DFT results

anti-ReO3 tricopper nitride, +2.4% biaxial strain in the (110) plane by MACE-MPA-0 (machine-learned potential) -> lowest zone-centre optic mode frequency (negative when imaginary) 83.35 cm^-1